* amorphous SiO2 with 4.1 OH/nm², (tert-butylimido)tris(dimethylamido)tantalum adsorbed on a full inhibitor layer of (dimethylamino)trimethylsilane (bound by SiMe3(NMe2) + H* → SiC3H9* + C2H7N; 2.8 per nm²), supercell area of 1.45 nm²: transition-state theory on ωB97M-V//r2SCAN+rVV10 (remark: not checked against measurements; one patch of a glass that a learned potential made; the slab has a lower form; with estimated vibrations) log10 of the rate constant of molecular desorption in s⁻¹ (150 °C) 11.7
* W(110), with half a layer of O in threefold hollows (2×1), reaction [C2H6N]* + Ru(EtCp)2 → EtCp* + [C2H6N]Ru(EtCp) (Ru(EtCp)2 = bis(ethylcyclopentadienyl)ruthenium) at a full inhibitor layer of (dimethylamino)trimethylsilane (bound by SiMe3(NMe2) → SiC3H9* + C2H6N*; 1.2 per nm²), 1.70 nm² cell, gas at 10 Pa: transition-state theory on r2SCAN+rVV10 (remark: not checked against measurements; an inhibitor lifts off the surface, over an unknown barrier; from a constrained structure, not a true saddle; with estimated vibrations) log10 of the prefactor of the reaction from the adsorbed state in s⁻¹ (250 °C) 13.5, log10 of the rate constant of the reaction from the adsorbed state in s⁻¹ (250 °C) -24.5
* pristine TiN(100), Mo(CO)6 adsorbed on a full inhibitor layer of methanesulfonic acid (bound by MeSO3H → CH3SO3* + ½ H2; 5.6 per nm²), less one molecule per cell,, 1.78 nm² supercell, gas pressure 10 Pa: transition-state theory on r2SCAN+rVV10 (remark: not checked against measurements; with estimated vibrations) log10 of the equilibrium fractional coverage by the intact molecule, ignoring reactions (250 °C) -5.2
* hydroxylated monoclinic HfO2(-111) surface with 2.3 terminal and 2.3 bridging OH groups per nm², reaction Ru(dmbd)(CO)3 → RuC9H10O3* (in which the surface's O-H bond parts; Ru(dmbd)(CO)3 = tricarbonyl(2,3-dimethylbutadiene)ruthenium), 1.31 nm² supercell, gas pressure 10 Pa: transition-state theory on HSE06-D3(BJ)//r2SCAN+rVV10 (remark: r2SCAN+rVV10 missed its lab check on sticking probabilities) Arrhenius activation energy of the reaction from the adsorbed state (250 °C) 0.84 eV, log10 of the rate constant of the reaction from the adsorbed state in s⁻¹ (250 °C) 3.7, log10 of the reverse rate constant in s⁻¹ (250 °C) 5.9, log10 of the forward rate per site in s⁻¹, ignoring the reverse reaction (250 °C) -1.3
* bare Ru(0001) slab, reaction Ru(acac)3 → C15H20O6Ru* + H* (by C-H scission; Ru(acac)3 = tris(acetylacetonato)ruthenium), supercell area of 1.57 nm²: RPBE//r2SCAN+rVV10 (remark: r2SCAN+rVV10 missed its lab check on barriers; crowded by its periodic images; the adsorbed molecule has a nearly broken bond) activation barrier (from the adsorbed state) 0.77 eV
* bare Cu(111) slab, reaction C5H9O2* → C5H9O* + O* at a full inhibitor layer of pivalic acid (bound by tBuCOOH → C5H9O2* + ½ H2; 3.4 per nm²), supercell area of 1.48 nm²: transition-state theory on r2SCAN+rVV10 (remark: this method missed its lab check on layers' densities and losses; with estimated vibrations) Arrhenius activation energy of the forward reaction (250 °C) 1.71 eV, log10 of the prefactor of the forward reaction in s⁻¹ (250 °C) 13.1, log10 of the rate constant of the forward reaction in s⁻¹ (250 °C) -3.4, log10 of the forward rate per site in s⁻¹, ignoring the reverse reaction (250 °C) -3.4